Crystal & Space group & Case & Theory & Remark & Result \\
\hline
Cu substituting for Ga near the a-Al2O3/a-InGaZnO4 interface & - & 0.5 Å into the amorphous InGaZnO4 from interface 2, at a site bonded to 5 O & HSE06 & one site in one model & net spin moment of the cell at charge -2 0.00 μ_B; Cu–O bond length, the shortest bond of the Cu atom, in charge state -2 1.839 angstrom; IAO partial charge on Cu (charge state -2) 0.78 e \\
surface reaction CHNH* → CH* + NH* on the Si termination of HfSi(210) indexed with b < c < a & - & - & harmonic transition-state theory on rev-vdW-DF2 & this method missed its lab check on barriers & log10(k_f/s⁻¹) at 200 °C 3.5; log10(k_f/s⁻¹) at 300 °C 5.3; log10(k_f/s⁻¹) at 400 °C 6.5; log10 of the backward rate constant in site⁻¹ s⁻¹ at 300 °C and unit coverages -4.6 \\
the gas-phase protolysis In(CH3)2Cl + HCl → In(CH3)Cl2 + CH4 & - & - & ωB97X-D3(BJ) & - & molar activation entropy from infinitely separated reactants along the singlet reaction path at 1 bar and 298 K -136.2 J/(mol K); ZPE contribution to ΔH‡ relative to the separated reactants on the singlet surface -0.6 kJ mol⁻¹ \\
amorphous GaZnO_x (Ga/Zn = 1/2) & - & Zn atom (bonded to 4 O; 2.49 Å from the defect) at interstitial H (charge +1; as a hydroxyl; nearest metals Zn at 2.4 Å, Ga at 2.4 Å, Zn at 2.5 Å, Zn at 2.7 Å and Ga at 2.9 Å) & r²SCAN & such values missed their lab check; a learned potential made the glass & nuclear quadrupole coupling constant C_Q of ⁶⁷Zn -43.9 MHz; EFG tensor asymmetry 0.15 \\
amorphous phase of In-Ga-Zn-O with 1:3:6 cation stoichiometry & - & O atom (bonded to 4 Zn; to 1 Ga and 3 Zn without the defect; 2.44 Å from the defect) at an O vacancy (charge +2; the missing O was bonded to 1 Ga and 2 Zn; nearest metals Zn at 1.8 Å, Ga at 2.4 Å, Zn at 2.5 Å, Zn at 2.7 Å and Ga at 2.8 Å) & r²SCAN & such values missed their lab check; a learned potential made the glass; includes a lasting rearrangement of the glass & C_Q (e²qQ/h) of ¹⁷O 2.90 MHz; EFG tensor asymmetry 0.59 \\
hafnium nitride HfN & No. 225 & O on N's site at the coherent twin boundary through the cations on (111) & r²SCAN & not checked against measurements; the reference site may not be converged & segregation energy at the site closest to the fault plane (negative = bound) -0.055 eV; change in fault energy per 1% of sites, estimated for a dilute random solid solution -1.0 mJ/m² \\
interstitial O near SiO2 on Si-strained Si0.5Ge0.5(001) & - & 0.8 Å into the Si0.5Ge0.5 from interface 2, bonded to 2 Si at charge 0, bonded to 2 Si at charge -2 & HSE06 & one site in one model; one charge is only metastable; its rebonding leaves an atom further out short of a bond; its depth differs with its charge; this method missed its lab check & defect transition level (-1/-2) above E_V of Si0.5Ge0.5 0.84 eV; depth of the (-1/-2) level below the Si0.5Ge0.5 conduction band minimum -0.10 eV; Fermi level above the amorphous SiO2 VBM at which charge states -1 and -2 have equal formation energy 5.52 eV; E_C − E_t (-1/-2, a-SiO2) 1.96 eV \\
2H-MoS2 (P63/mmc) with Zr on 4.17% of the Mo sites (7.7×10²⁰ cm⁻³) & - & bulk layered crystal, periodic array of neutral dopants, at the undoped r2SCAN+rVV10 lattice, no spin-orbit coupling & TASK on r2SCAN+rVV10 geometries & not checked against measurements; its carriers just fill a band of the ordered array, and might be free in a random alloy & energy of the conduction valley at K relative to the valley between Γ and K (undoped host) -0.072 eV; change on doping in the energy of the conduction valley at K relative to the valley between Γ and K 0.037 eV \\
amorphous InZnO_x (In/Zn = 1/2) & - & In atom (bonded to 5 O at 2.07 to 2.17 Å), defect-free, quenched sample 3 & r2SCAN with semicore states & such values missed their lab check, which had only other elements; a learned potential made the glass & nuclear quadrupole interaction constant C_Q(¹¹⁵In) 144 MHz \\
rhombohedral Bi2Se3 & - & point defect Si_Bi, in the growth that favours it most, with chemical potentials relative to the elements of -0.19 eV for Si and 0 eV for Bi & r2SCAN+rVV10 with HSE06 band edges & not checked against measurements & formation energy in the +1 charge state with the Fermi level at the valence band maximum 0.44 eV; formation energy in the -1 charge state with the Fermi level at the valence band maximum 2.06 eV; defect formation energy with E_F halfway between the VBM and CBM 0.85 eV \\
gaseous IrClBr3 & - & name: tribromochloroiridium & binary-encounter-Bethe (BEB) theory on G0W0 levels//ωB97X-D3(BJ) & not checked against measurements; a ground state's spin is unsure & k_iz (Maxwellian, T_e = 2 eV) 7.3e-16 m³/s; k_iz (Maxwellian, T_e = 3 eV) 5.9e-15 m³/s; k_iz (Maxwellian, T_e = 5 eV) 3.6e-14 m³/s; k_iz (Maxwellian, T_e = 10 eV) 1.8e-13 m³/s \\
titanium boride TiB2 & No. 191 & Fe_i diffusion & PBEsol on r2SCAN geometries & not checked against measurements & migration energy in the (001) plane 0.19 eV; migration energy for three-dimensional diffusion 2.06 eV \\
intermetallic Ni2Al3 & No. 164 & Cr diffusing by the vacancy mechanism, on Al's site, paired with a vacancy of Al & r²SCAN & not checked against measurements; an upper bound; activation energies built on it missed their lab check & migration energy in the (001) plane 0.75 eV; upper bound on the migration barrier for three-dimensional diffusion 1.28 eV; highest transition-state energy among the impurity hops, referenced to the ground-state impurity–vacancy complex 0.52 eV \\
amorphous InGaO_x (In/Ga = 1/5) & - & In atom (with a share of the trapped electrons; neighbours O at 2.17, 2.22, 2.24, 2.31 and 2.31 Å; nearest metal Ga at 2.66 Å; 3.66 Å from the defect) at interstitial H (charge -1; as a hydroxyl; nearest metals Ga at 2.4 Å, Ga at 2.6 Å, Ga at 2.7 Å, Ga at 2.7 Å and Ga at 2.8 Å) & r²SCAN & such values missed their lab check, which had only other elements; a learned potential made the glass; metals trap two of the electrons, and in HSE06 such forms are almost never as stable as charge +1 & nuclear quadrupole interaction constant C_Q(¹¹⁵In) -240 MHz; EFG tensor asymmetry 0.54 \\
a Si dangling bond (backed by three O) with added SH near the interface of SiO2 on Si(110) & - & 4.3 Å into the amorphous SiO2 from interface 2 & HISS & one site in one model; shallow levels aren't counted; a lower structure may be missing & thermodynamically stable charge state across the entire band gap of Si 0.00 e \\
ferroelectric LiTaO3 & - & point defect Ni_Ta & r²SCAN & - & shortest Ni–O separation, defect charge +3 1.77 angstrom; displacement of Ni from the lattice site in charge state +3 0.52 angstrom; shortest Ni–O separation, defect charge +2 1.78 angstrom; displacement of Ni from the lattice site in charge state +2 0.45 angstrom; shortest Ni–O separation, defect charge +1 1.84 angstrom; displacement of Ni from the lattice site in charge state +1 0.32 angstrom \\